At the r²SCAN ΔSCF on r²SCAN+rVV10 geometries level, an N atom (bonded to 2 C and Ta; one of 2 alike) of intact adsorbed Ta(NMe2)5 on uncovered (111) face of rhodium (coverage 1.01 per nm²) (remark: not checked against measurements; at best metastable, as a reacted form is lower) shows an initial-state part of the N 1s shift (relative to N bonded to 2 C and Ta in gaseous Ta(NMe2)5, a mean over 5 such atoms, after adding the adsorbate-free surface's work function) of 1.82 eV.
At the PBEsol ΔSCF on HSE06 geometries level, an N atom (bonded to 3 Si at 1.74 to 1.79 Å; 2.7 Å from the defect's centre; 0.4 Å into the Si from the interface) at an N vacancy with added 2 F (charge 0; spin moment 1 μB; at the interface) in a stack of Si$_{3}$N$_{4}$-on-silicon system with (001) substrate orientation (remark: atoms' shifts narrowly missed their lab check; one small model of the interface; includes this model's interface dipole) shows a N 1s ΔBE (initial-state part, ref. mean BE inside a-Si$_{3}$N$_{4}$ without the defect) of 0.24 eV and a core-hole screening part of the nitrogen 1s XPS peak shift from the mean position inside the defect-free amorphous Si$_{3}$N$_{4}$ layer of -0.55 eV.
At the PBEsol ΔSCF on HSE06 geometries level, an N atom (bonded to 1 Si at 1.76 Å and 3 Ga at 1.93 to 2.00 Å; 2.0 Å from the defect's centre; 0.9 Å into the GaN from the interface) at a Ga dangling bond (backed by three N) (charge 0; spin moment 1 μB; 0.7 Å into the GaN from the interface) in a stack of SiO$_{2}$/GaN(1$\bar{1}$00) (remark: atoms' shifts narrowly missed their lab check; one small model of the interface) shows a N 1s initial-state shift referenced to the same atom without the defect of 0.14 eV and a contribution of final-state screening to the nitrogen 1s XPS shift compared with the same atom without the defect of -0.17 eV.
According to r²SCAN ΔSCF on r²SCAN+rVV10 geometries, an N atom (in C2H7NOSb; bonded to 2 C and Sb; accepting an H bond from O) of the adsorbed product of the step O-Sb(NMe2)2* + H2O → O-Sb(NMe2)(OH)* + HNMe2 (earlier: Sb(NMe2)3 binds at O-H and loses NMe2 as HNMe2) on hydroxylated α-cristobalite SiO$_{2}$(101) (single silanols, 4.9 OH/nm²) (coverage 0.61 per nm²) (remark: not checked against measurements; the product may have lower forms) has an initial-state part of the N 1s shift (relative to N bonded to 2 C and Sb in gaseous Sb(NMe2)3) of 1.69 eV.
At the r²SCAN ΔSCF on r²SCAN+rVV10 geometries level, an N atom (bonded to 2 C and Hf, and to Ta of the surface; N-C 1.47 to 1.48 Å, N-Hf 2.13 Å, N-surface Ta 2.37 Å) of intact adsorbed Hf(NEtMe)4 on uncovered, distorted (100) face of TaN in its cubic phase (coverage 0.65 per nm²) (remark: not checked against measurements; the thin slab distorts; the surface is metastable, as it has a lower form; the slab is probably too thin, so it may be 0.4 eV off) shows an initial-state part of the N 1s shift (relative to N bonded to 2 C and Hf in gaseous Hf(NEtMe)4, after adding the adsorbate-free surface's work function) of 2.19 eV.
According to PBEsol ΔSCF on HSE06 geometries, an N atom (bonded to 3 Si at 1.70 to 1.78 Å; 1.8 Å from the defect's centre; 3.7 Å into the amorphous Si3N4 from the interface at the N face (000-1) of Al0.25Ga0.75N) at a Si dangling bond (backed by three N) (charge 0; spin moment 1 μB; 5.1 Å into the amorphous Si3N4 from the interface at the N face (000-1) of Al0.25Ga0.75N) in a stack of Si$_{3}$N$_{4}$ on polar Al$_{0.25}$Ga$_{0.75}$N surfaces (remark: atoms' shifts narrowly missed their lab check; one small model of the interface) has a N 1s initial-state shift referenced to the same atom without the defect of 0.06 eV and a contribution of final-state screening to the nitrogen 1s XPS shift compared with the same atom without the defect of -0.12 eV.